Q: What does HSE06 hybrid DFT give for a nearest-neighbor S_O–Mg_Si pair in α-quartz silica in P3_221, #154 (lowest-energy structure taken separately for each charge) (remark: not checked against measurements)?
A: The transition level above valence band (0/-1) is 3.92 eV, the pressure coefficient of the transition level's height above the valence band (0/-1) is 120 meV/GPa and the pressure coefficient of the transition level's depth below the conduction band (0/-1) is -15 meV/GPa.

Q: What does PBEsol on r2SCAN geometries give for an extra Mo atom in amorphous MgAl2O4 (mean over cells' lowest sites) (remark: not checked against measurements; a learned potential made the glass; this method may prefer other sites)?
A: The transition level above valence band (+2/+1) is 2.46 eV and the transition level above valence band (+1/0) is 2.73 eV.

Task: estimate the DD-r2SCAN result for a nearest-neighbor O_i–C_i pair in 4H-silicon carbide in P6_3mc, #186 (M_tot = 1 μ_B at q = +1, M_tot = 0 μ_B at q = 0).
Answer: transition level above valence band (+1/0) 2.19 eV and transition level below conduction band (+1/0) 1.31 eV

Q: What does DD-RSH-CAM give for Ca on Ga's site in β-Ga2O3 in C2/m (on the 4i site with 6 O neighbours at a mean 2.00 Å) (remark: the host's gap may be too wide; this method missed its lab check)?
A: The transition level above valence band (+1/-1) is 1.96 eV and the transition level below conduction band (+1/-1) is 3.77 eV.

Task: estimate the HSE06 hybrid DFT result for a Co_Mg center in ordered Mg0.5Zn0.5Se in P-4m2, #115 (alloy with ordered site occupancies) (remark: less sure for a partly filled d or f shell; a charge may not be stable; the host's gap may be too narrow; this method missed its lab check).
Answer: transition level above valence band (0/-1) 2.92 eV and transition level below conduction band (0/-1) 0.02 eV

Q: What does HSE06 hybrid DFT give for a N_O center in bixbyite scandium oxide (M_tot = 0 μ_B at q = +1, M_tot = 1 μ_B at q = 0)?
A: The transition level above valence band (+1/0) is 1.88 eV and the transition level below conduction band (+1/0) is 3.83 eV.

Task: estimate the HSE06 hybrid DFT result for a nearest-neighbor V_O–Y_Zr pair in ordered Hf0.5Zr0.5O2 in Pc, #7 (1Hf+2Zr-coordinated O site (mean 2.11 Å), net spin polarization 1 μB in the 0 charge state and 0 μB in the -1 charge state, -1 state taken in its metastable configuration) (remark: the pair isn't bound at some charges).
Answer: transition level above valence band (0/-1) 4.44 eV and transition level below conduction band (0/-1) 1.18 eV

Task: estimate the DD-r2SCAN result for Pt on Si's site next to interstitial C in diamond cubic Si in Fd-3m (net spin 0 μB at charge 0 and 1 μB at charge -1, in a metastable form at charge 0) (remark: the same atoms are lower as another defect).
Answer: transition level above valence band (0/-1) 0.43 eV and transition level below conduction band (0/-1) 0.72 eV

Task: estimate the DD-RSH-CAM result for a S_Sb center in ordered Ga0.5Al0.5Sb in P-4m2, #115 (alloy with ordered site occupancies) (remark: spin-orbit coupling matters here, and is left out; a less sure level; may be too deep; this method missed its lab check).
Answer: transition level above valence band (+1/0) 1.06 eV and transition level below conduction band (+1/0) 0.11 eV

Task: estimate the HSEsol result for a nearest-neighbor Ga_As–C_As pair in gallium arsenide (lowest-energy structure taken separately for each charge) (remark: the spin is unsure).
Answer: transition level above valence band (0/-1) 0.31 eV, pressure coefficient of the transition level's height above the valence band (0/-1) -9 meV/GPa and pressure coefficient of the transition level's depth below the conduction band (0/-1) 119 meV/GPa

Q: What does r2SCAN+rVV10 + spin-orbit coupling give for free-standing 1T-PtSe2 monolayer with Zr at the Pt site (remark: such values missed their lab check)?
A: The transition level above valence band (+1/0) is -0.25 eV, the transition level below conduction band (+1/0) is 1.64 eV, the transition level relative to the vacuum level (+1/0) is -6.00 eV, the transition level above valence band (0/-1) is 1.65 eV, the transition level below conduction band (0/-1) is -0.26 eV and the transition level relative to the vacuum level (0/-1) is -4.10 eV.

Task: estimate the r2SCAN+rVV10 + spin-orbit coupling result for Re adsorbed on free-standing single-layer 2H-MoS2 (remark: the same atoms are lower as another defect; such values missed their lab check).
Answer: transition level above valence band (+2/+1) -0.80 eV, transition level below conduction band (+2/+1) 2.53 eV, transition level relative to the vacuum level (+2/+1) -6.92 eV, transition level above valence band (+1/0) 0.52 eV, transition level below conduction band (+1/0) 1.21 eV and transition level relative to the vacuum level (+1/0) -5.60 eV